r2SCAN meta-GGA run on RuAl (space group Pm3̄m, cubic), chromium diffusion by exchange with a vacancy, occupying the Ru lattice site, associated with a missing Ru atom (remark: not checked against measurements; an upper bound; activation energies built on it missed their lab check) finished: activation energy for migration in three dimensions = 2.16 eV, E_saddle,max (solute hops) − E_min (solute–vacancy pair) = 1.85 eV
r2SCAN+rVV10 run on hydroxylated (101) face of α-cristobalite (SiO₂) bearing 4.9 Q³ silanols per nm², etch step (*O)ZrF3 + HCl(g) → *OH + ZrClF3(g) (HCl breaking the last Zr-O back bond; once the site has reacted with 2 HF; Zr in place of the reacting Si atom; the site also has a dative bond to *OH), lateral cell size: 1.63 nm² (remark: not checked against measurements) finished: reactant adsorption energy (negative if bound) = -0.38 eV, energy of the separated products relative to the separated reactants = 1.10 eV, E(separated products) − E(separated reactants) at the best site found = 1.00 eV, E(adsorbed products) − E(separated reactants) = -0.39 eV, desorption energy E_des of the volatile product = 1.48 eV
HSE06 hybrid DFT run on hexagonal GeO₂, magnesium atom occupying a germanium lattice site (MgGe), spin magnetic moments of 1 and 0 μB in charge states -1 and -2, respectively (remark: such energies were too low in their lab check) finished: vertical transition energy for radiative electron capture, initial charge state -1 = 1.55 eV, vertical absorption energy for exciting an electron from the defect at charge -2 to the conduction band = 3.61 eV, vertical emission energy for radiative capture of a hole by the defect in charge state -2 = 1.98 eV, vertical valence-band-to-defect transition energy, initial charge -1 = 4.04 eV
DD-r2SCAN + one-dimensional multiphonon theory with HSE06 coupling run on AlN, platinum atom occupying an aluminum lattice site (PtAl), spin magnetic moments of 1 and 0 μB in charge states -2 and -3, respectively (remark: the carrier changes its orbital on the way; such values missed their lab check badly, and real capture can be far faster) finished: electron capture cross section by direct multiphonon emission at 300 K for the defect in charge state -2 = 2.1e-21 cm²